formula & space group & case & functional & remark & result \\
\hline
trigonal AlLaSi$_{2}$ & P$\bar{3}$m1 & - & r2SCAN & - & formation energy -0.57 eV per atom \\
monoclinic ordered In$_{0.5}$Ga$_{0.25}$Al$_{0.25}$P$_{0.75}$Sb$_{0.25}$ & Cm & - & SG4 & doubtful: the gap is so narrow that the bands may be inverted & mean electron effective mass 0.09 electron masses \\
KLi2AsBr6 & R-3, No. 148 & - & r2SCAN & - & volume 31.0 Å³ per atom \\
15R-zinc sulfide & - & +3% biaxial strain parallel to (0001) & Stillinger-Weber (force field) & - & energy relative to the unstrained cell 10.56 meV/atom; mean in-plane stress, positive in tension 3.064 GPa \\
cubic F$_{6}$FeLa & Fm$\bar{3}$m & +0.8% biaxial strain parallel to (110) & CAM-B3LYP & - & volume 19.6 Å³ per atom \\
orthorhombic AuC$_{2}$Ca & Amm2 & at the lattice parameters of CaNiC$_{2}$ & HSE06 & - & computed band gap 0.00 eV \\
Ag2SiSe3 & Cmc21 & - & r²SCAN+D4 & - & mean electron effective mass 0.15 electron masses \\
cubic AlRh$_{3}$ & Pm$\bar{3}$m & - & r2SCAN & - & density of states within about 0.2 eV of the Fermi level 0.858 states/eV per atom; mean Fermi velocity 3.510 10⁵ m/s; Drude plasma energy (mean over directions) 5.417 eV; resistivity times mean free path, ρλ (mean over directions) 8.031 10⁻¹⁶ Ω m² \\
zinc-blende magnesium selenide & - & -1.5% biaxial strain parallel to (001) & PBEsol & - & volume 25.9 Å³ per atom \\
cubic Al$_{2}$RuZr & F$\bar{4}$3m & - & GLLB-SC & - & mean electron effective mass 1.36 electron masses \\
trigonal ordered Al$_{0.5}$Ga$_{0.5}$Sb & P3m1 & periodic 3/3 multilayer & LDA & - & volume 28.1 Å³ per atom \\
rhombohedral InMnRh$_{2}$ & R$\bar{3}$m & - & PBEsol+DMFT & - & largest lasting moment of a d shell in the paramagnet 4.031 μB; largest instantaneous moment of a d shell 4.129 μB \\
tetragonal LuOsSi$_{3}$ & I4mm & at the lattice parameters of LaOsSi$_{3}$ & optPBE-vdW & - & lowest optical phonon at the zone centre (negative if imaginary) 56.65 cm⁻¹ \\
Ba2LuPO6 & Fm-3m & - & SevenNet-l3i5+D3(BJ) (machine-learned potential) & - & bulk modulus 184 GPa \\
tetragonal AuHfNbTi & P4mm & - & RPA@r²SCAN & - & formation energy -0.24 eV per atom \\
cubic AlIrMgTi & F$\bar{4}$3m & - & HSE06 & - & computed smallest direct gap 1.845 eV \\